First-principles data

When the (101) Ta2Ge surface (I4/mcm, No. 140) (4.0 Å film) is calculated with HSE06, the work function is 4.31 eV.

When the (001) NiCu3 surface (Pmmn, No. 59) (17.2 Å film) is calculated with r²SCAN, the work function is 4.78 eV.

When the (10-10) WRh5 surface (P-62m, No. 189) (16.3 Å film) is calculated with rMS-RPBEl, the work function is 4.25 eV.

When the (11-20) Ba2PtGa surface (R3m, No. 160) (6.7 Å film) is calculated with r2SCAN+D3(BJ)-ATM, the work function is 2.44 eV.

When a (001) film of Fe2Pd8Au (about 12 Å thick (on the ordered crystal's own axes), with Pt for the outermost Pd) is calculated with r²SCAN, the work function is 4.86 eV.

When the (10-10) surface of Hg2NbF6 (P-31m) (8.7 Å film) is calculated with PBEsol, the work function is 6.55 eV.

We ran PBEsol on the (110) MoCo2Al surface (P4/mmm, No. 123) (3.8 Å film) and found that its work function is 4.65 eV.

We ran BLYP on a (100)-oriented slab of BaSr8Ca4 (about 7 Å thick (on the ordered crystal's own axes)) and found that its work function is 0.88 eV.

When the (10-10) NiAuIn2 surface (P-3m1, No. 164) (3.6 Å film) is calculated with BEEF-vdW, the work function is 4.21 eV.

We ran PBEsol on the (001) Mn3CoSi surface (P213, No. 198) (6.0 Å film) (remark: doubtful: the cells may be in different spin or electronic states, so their differences needn't come from the stated change) and found that its work function is 4.26 eV.

We ran vdW-DF2 on a 2D sheet of HfSeTe (P-3m1, No. 164) (3 layers) (remark: doubtful) and found that its work function is 4.97 eV.

We ran WC on the (101) HfTa4Si3 surface (I4/mcm, No. 140) (11.3 Å film) and found that its work function is 3.87 eV.